r2SCAN+rVV10 run on Cs4HSeCl [#107] finished: volume per atom = 39.3 Å3/atom
r2SCAN+U+rVV10 run on Fr2MnCl6 [#225] finished: volume per atom = 30.1 Å3/atom
r2SCAN run on VAg2Au8 [#2] finished: volume per atom = 17.3 Å3/atom
r2SCAN run on Cu9Au2Zn [#123] finished: plasma energy = 7.92 eV, rms Fermi velocity ⟨v_F²⟩^(1/2) = 10.5 ×10⁵ m/s, electrical resistivity times electron MFP = 8.47 ×10⁻¹⁶ Ω m², minimum plasma energy ħω_p = 7.85 eV, maximum plasma energy ħω_p = 8.05 eV, resistivity × MFP along the best axis = 8.38 ×10⁻¹⁶ Ω m²
r2SCAN+U run on PbMn(SeO4)2 [R32] finished: Mn-site μ_spin magnitude (incl. SOC) = 4.31 μ_B, total spin moment M_spin with spin–orbit coupling (SOC) = 5.00 μB per formula unit
r2SCAN+rVV10 run on UO2(O2)·4H2O [#15] finished: distance between the nearest oxygen and hydrogen atoms = 0.98 Å, shortest O–O distance = 1.44 Å, distance between the nearest uranium and oxygen atoms = 1.80 Å
r2SCAN+rVV10 run on LaAgSn2Te4 [#10] finished: distance between the nearest silver and tellurium atoms = 3.11 Å, distance between the nearest tin and tellurium atoms = 3.14 Å, distance between the nearest lanthanum and tellurium atoms = 3.19 Å
r2SCAN run on BaMgZn2Al [#119] finished: DOS(EF) = 0.44 per eV per atom
r2SCAN run on Mg2NiIr3Si4 [#115] finished: distance between the nearest iridium and silicon atoms = 2.35 Å, distance between the nearest nickel and silicon atoms = 2.35 Å, distance between the nearest magnesium and silicon atoms = 2.93 Å
r2SCAN run on FeB-type titanium monosilicide finished: R at λ = 450 nm = 45 %, R at λ = 550 nm = 49 %, R at λ = 633 nm = 52 %, R at λ = 650 nm = 52 %
r2SCAN+rVV10 shifted to the HSE06 gap run on CuUCl6 [#8] finished: static refractive index n(0) = 2.07, ε_inf = 4.27, RI at 589 nm = 2.29, long-wavelength birefringence = 0.258, birefringence value (Δn) at λ = 589 nm = 0.548, lowest photon energy with direct absorption coefficient α_dir ≥ 1 μm⁻¹ = 2.57 eV
r2SCAN+U run on Na2ScCrF8 [#65] finished: mh* (∥ a) = 33 m_e
r2SCAN run on Y2AgGe2 [#12] finished: shortest Ge–Ge distance = 2.54 Å, distance between the nearest silver and germanium atoms = 2.60 Å, distance between the nearest yttrium and germanium atoms = 2.98 Å
r2SCAN run on BaCeO3 [Imma] finished: shear modulus = 48.7 GPa, Young's modulus of elasticity = 129 GPa, negative ratio of transverse to axial strain = 0.32, calculated density = 6.30 g cm⁻³, bulk modulus −V(∂P/∂V) = 118 GPa, universal elastic anisotropy (AU) = 0.16; vs experimental value: BaCeO3 (tetragonal): density 6.363 g/cm³
r2SCAN+rVV10 run on CsIrTe2 [#160] finished: volume per atom = 30.4 Å3/atom
HSE06 run on Eu2GeOsO8 [C2] finished: calculated bandgap energy = 0.82 eV
r2SCAN+rVV10 run on Rb2SBr6 [#225] finished: distance between the nearest sulfur and bromine atoms = 2.50 Å, distance between the nearest rubidium and bromine atoms = 3.65 Å
r2SCAN run on β-LaYbS3 finished: real permittivity ε′ at 633 nm = 6.5, optical dielectric constant (imaginary part, 633 nm) = 0.87
r2SCAN run on ordered W0.5Mo0.5 [#65] finished: R at λ = 450 nm = 56 %, R at λ = 550 nm = 58 %, R at λ = 633 nm = 57 %, R at λ = 650 nm = 57 %
r2SCAN run on TlRe6Se8Cl3 [P-1] finished: density-of-states mass of conduction electrons = 7.6 m_e, effective density of states for electrons at T = 300 K = 5.3e+20 per cm³, energy distance from the lowest conduction band to the next = 0.06 eV, effective hole mass = 3.2 m_e, mh* (DOS) = 5.9 m_e, VB effective density of states at 300 K = 3.6e+20 per cm³
r2SCAN+rVV10 run on Ca2In5Bi5 [C2/m] finished: spectral extent of optical hyperbolicity = 0.00 eV, average imaginary part of the interband relative permittivity (800–2500 nm) = 55
HSE06 run on Li5Fe2(CO3)2(PO4)2 [P1] finished: calculated bandgap energy = 1.14 eV
r2SCAN+U run on Li2CuNiF6 [#14] finished: formation enthalpy = -2.49 eV per atom
HSE06 run on Li2AgAsSe4 [I-4] finished: calculated bandgap energy = 1.87 eV